First-principles data

HSE gives tetragonal P42/nmc ZrO2 with Fe substituting 12.5% of the cation sites and charge-compensating vacancies on 3.12% of the O sites (fully relaxed Zr28Fe4O62 supercell, one special quasi-random structure) (remark: not checked against measurements; the tetragonal cell is distorted, and is tetragonal only on average) a shortest edge length of the pseudo-cubic unit cell of 5.065 Å, an intermediate pseudocubic lattice constant of 5.101 Å and a max(apc, bpc, cpc) of 5.149 Å.
optB88-vdW//rev-vdW-DF2 gives the reaction Ta(N(CH3)2)(NH)* → Ta(N(CH3)2)N* + H* on N-terminated ε-TaN(10-11) (remark: the same calculation in rev-vdW-DF2 missed its lab check) a reaction barrier measured from the adsorbed reactant of 0.80 eV.
one-shot HSE06 on r²SCAN+rVV10 orbitals and geometries gives a free-standing (100) film of 6 cation layers cut from non-polar orthorhombic (Pbcn) ZrO2 (indexed on a 5.0 × 5.6 × 5.2 Å cell, at -1.5% biaxial strain, bare) (remark: not checked against measurements; the Pbcn crystal isn't quite a minimum; the film left that phase as it relaxed, and what it became depends on the search) a slab excess energy over the equally strained bulk, divided by the combined area of both faces of 1.278 J m-2 and a ΔE vs. unstrained bulk m-phase (P21/c) of 507.5 meV per cation.
r²SCAN gives an In atom (bonded to 6 O; 3.51 Å from the defect) at an O vacancy holding two H (charge 0; as two H on metals; the missing O was bonded to 4 In; nearest metals In at 2.0 Å, In at 2.1 Å, In at 2.9 Å, In at 3.2 Å and In at 3.6 Å) in a-In2O3 (remark: such values missed their lab check, which had only other elements; a learned potential made the glass; the structure isn't a minimum in HSE06) a ¹¹⁵In quadrupole coupling C_Q (eQV_zz/h) of -192 MHz and an asymmetry parameter of the nuclear quadrupole interaction of 0.89.